Simulation summary

HSE06 run on amorphous Si3N4, C on N's site (remark: this method failed its lab check in oxides; a learned potential made the glass) finished: site-to-site spread (1σ) of the (+2/+1) transition level above the valence band maximum = 0.55 eV
r²SCAN run on Ga4AuIr3La2 (#115), 197Au Mössbauer spectroscopy finished: gold quadrupole splitting Δ = 1.34 mm/s, EFG V_zz (Au) = 12.6 ×10²¹ V/m², quadrupole asymmetry parameter for gold = 0.00
G0W0 from PBE run on MgCu2SiS4 (#31), structure relaxed at the r²SCAN level finished: theoretical energy gap = 3.16 eV [experimental value: band gap 3.2 eV (orthorhombic)]
r2SCAN with HSE06 band edges run on WCu2O4 (#2), Ta incorporated on the W sublattice, 2i, frac. coords. 0.49 0.07 0.82, growth conditions minimizing the defect's E_form (remark: further charges may be stable) finished: defect formation energy at the valence band maximum (q = 0) = 0.69 eV, defect formation energy at the valence band maximum (q = -1) = 1.22 eV
HSE06 + SOC run on TiCuAgTe3 (#12), negative charge carriers (e⁻) finished: Seebeck coefficient at 600 K and a carrier concentration of 1e+18 cm⁻³ = -36 uV/K
r2SCAN + SOC run on CaFe2SiC (Cmcm) finished: Si orbital moment for magnetization along the b axis = -0.003 μ_B, local orbital moment on Fe for spin quantisation along the a axis = 0.029 μ_B, local orbital moment on Si for spin quantisation along the a axis = -0.001 μ_B
r2SCAN with HSE06 band edges run on MoNb2O8 (#1), Nb vacancy, 1a site, fractional coordinates 0.37, 0.13, 0.26, growth limit where the defect forms most readily (remark: further charges may be stable) finished: defect formation energy with E_F halfway between the VBM and CBM = 5.48 eV
r2SCAN + SOC run on Ga3LaSrO7 (#35), hole transport finished: maximum S²σ/τ at 600 K = 12 ×10¹⁰ W/(m K² s), maximum S²σ/τ at 900 K = 13 ×10¹⁰ W/(m K² s)
r2SCAN+rVV10 run on hexagonal NdGa2(0001)/cubic boron phosphide (111)B interface (remark: this method failed a lab check: work of separation) finished: ideal work of separation = 2.73 J m⁻²
r2SCAN + SOC run on Ir5Hf3B2 (#127) (remark: The undoped crystal's own electrons and holes change the coefficient by 10 μV/K or more up to 10²¹ per cm³ at 300 K, up to 10²¹ at 600 K and up to 10²¹ at 900 K, and the second set's often at heavier doping and lower temperature too. Those values, of which some even have their sign reversed, hang on the overlap, and on giving electrons and holes the same relaxation time. r2SCAN can close a real gap. HSE06 gives these bands no gap) finished: Seebeck coefficient along c at zero doping and T = 300 K = 0 uV/K, Seebeck coefficient along c at zero doping and T = 600 K = -1 uV/K
HSE06 run on Ir2S3 (#60), interstitial Ir finished: (2+/1+) charge transition level above the VBM = 0.29 eV, (2+/1+) charge transition level below the CBM = 1.49 eV, (1+/0) charge transition level above the VBM = 0.62 eV, (1+/0) charge transition level below the CBM = 1.16 eV, (0/1-) charge transition level above the VBM = 1.18 eV, (0/1-) charge transition level below the CBM = 0.60 eV
r²SCAN run on Ga9Au2La3 (#71), 197Au Mössbauer spectroscopy finished: gold quadrupole splitting Δ = 0.12 mm/s, EFG V_zz (Au) = 1.16 ×10²¹ V/m², quadrupole asymmetry parameter for gold = 0.21
HSE06 run on glassy Ga40O60, Ag in an interstitial position, ⟨…⟩ over sites (remark: this method missed its lab check; a learned potential made the glass; only 2 of 6 sites gave a value) finished: ε_vert(+3→+2) − E_VBM = 2.14 eV, vertical trap depth below the conduction band edge for q = +3 → +2 = 1.60 eV
r²SCAN run on ZnAgCa4 (#123) finished: electronic DOS g(E_F) = 0.58 per eV per atom, Sommerfeld constant without mass enhancement = 8.16 mJ/(mol K²)
r2SCAN + SOC run on C14H16N2O8Zn (P-1) finished: intrinsic electron or hole concentration at 900 K = 1.4e+15 cm⁻³
r2SCAN with HSE06 band edges run on MgZn2N2 (P-3m1), Fe on Mg's site (remark: further charges may be stable) finished: classical energy barrier for hole capture by multiphonon emission at charge 0 = 0.29 eV
r2SCAN with HSE06 band edges run on BaV2TeO8 (P21/c), Mo on V's site, site 4e at 0.49 0.16 0.41, in the growth that favours it most finished: defect formation energy with E_F halfway between the VBM and CBM = 0.46 eV
r²SCAN run on AuPdRhHf (#47) finished: EFG V_zz (Au) = 9.62 ×10²¹ V/m², quadrupole asymmetry parameter for gold = 0.95
r²SCAN run on Pt6AuAl (P4/mmm) finished: EFG V_zz (Au) = 2.88 ×10²¹ V/m², quadrupole asymmetry parameter for gold = 0.00, magnitude of e²qQ/h at the Au site = 38.1 MHz, highest pure quadrupole resonance frequency of gold = 19.0 MHz
r2SCAN + SOC run on Fe14WGe (#65) finished: orbital magnetic moment of tungsten with spins along c = 0.082 μ_B, W orbital moment for magnetization along the b axis = 0.035 μ_B
HSE06 + SOC run on SnBi4Te7 (#164), hole transport finished: Seebeck coefficient at 900 K and a carrier concentration of 1e+18 cm⁻³ = -19 uV/K, Seebeck coefficient at 900 K and a carrier concentration of 1e+19 cm⁻³ = -6 uV/K, Seebeck coefficient at 900 K and a carrier concentration of 1e+20 cm⁻³ = 91 uV/K
r2SCAN with HSE06 band edges run on CuMgVO4 (Cmcm), Mo on V's site, in the growth that favours it most (remark: further charges may be stable) finished: defect formation energy with E_F halfway between the VBM and CBM = 1.21 eV
r²SCAN run on Fe2ZrHf (#225) finished: mean spins by Hirshfeld partitioning (Fe) = 1.18 μB
HSE06 run on Zr3La4O12 (#1), Nb incorporated on the Zr sublattice, Wyckoff position 1a (0.72, 0.41, 0.88) finished: (2-/3-) charge transition level below the CBM = 0.50 eV